Computed values

With DD-RSH-CAM, we obtain for YLiC in F-43m, cubic a calculated band gap of 1.36 eV.

With DFT-HSE06, we obtain for AuPt3 in P-6m2, hexagonal a calculated band gap of 0.00 eV.

With r²SCAN+SOC, we obtain for LuCoIrGe2 in I-4m2 (+0.75% biaxial strain in the (001) plane) a calculated band gap of 0.00 eV.

With r²SCAN+rVV10, we obtain for Ti3HfC2As2 in P3m1, trigonal a calculated band gap of 0.00 eV.

With r²SCAN+SOC, we obtain for Rh7Ti in Fm-3m, cubic a calculated band gap of 0.00 eV.

Calculations on AlGaPSb in P-4m2, tetragonal (at 4.5 GPa) with MN15 yield a calculated band gap of 2.19 eV.

With DFT-HSE06, we obtain for Pd3ZnY2 in R-3m, rhombohedral a calculated band gap of 0.00 eV.

Calculations on ZnBaGe in P6_3/mmc, hexagonal (same cell size and shape as CaZnGe) with BEEF-vdW yield a calculated band gap of 0.00 eV.

Calculations on InAgTe2O8 in C2/m, monoclinic (biaxially strained by -1.5% in the (001) plane) with DFT-HSE06 yield a calculated band gap of 1.99 eV.

With DFT-HSE06, we obtain for AlMg2NaS4 in I-42m, tetragonal (biaxially strained by +2.4% in the (100) plane) a calculated band gap of 4.31 eV.

With GW (G0W0 from PBE), we obtain for InTlSr2Br6 in R3, rhombohedral a calculated band gap of 5.33 eV.

Calculations on Zn5HgS4Te2 in R3, rhombohedral with DFT (LDA) yield a calculated band gap of 0.43 eV.

Calculations on Y3Si2N3O4 in I-4m2 (on the lattice of La3Si2N3O4) with HISS+SOC yield a calculated band gap of 3.10 eV.

Calculations on Nb5Cu in Cmmm, orthorhombic with DFT-HSE06 yield a calculated band gap of 0.00 eV.

Calculations on Ta2AlLuO8 in Imm2, orthorhombic (same cell size and shape as ScAlTa2O8) with DFT-HSE06 yield a calculated band gap of 4.48 eV.

With r²SCAN50, we obtain for Al2In3As5 in R3m, rhombohedral (uniaxial ε_[0001] = +4.5%, ε⊥ = 0) a calculated band gap of 2.86 eV.